Calculated properties

crystal, method, result
P4/nmm LaCuOS(001) on P42/mnm GeO2(100), r2SCAN+rVV10 with HSE06 band edges, valence-band offset (LaCuOS minus GeO2) 3.46 eV; conduction-band offset (LaCuOS minus GeO2) 2.57 eV
scandium/aluminum antimonide (110), r2SCAN, interfacial energy σ -1.19 J m⁻²
hexagonal copper(II) sulfide (0001) grown on orthorhombic disilicon dinitride oxide (010), r2SCAN+rVV10, shortest interatomic distance across the interface 1.95 Å
bcc vanadium(110) grown on hexagonal tungsten diselenide (0001), r2SCAN+rVV10, shortest interatomic distance across the interface 2.45 Å; interface dipole potential step ΔV 0.829 eV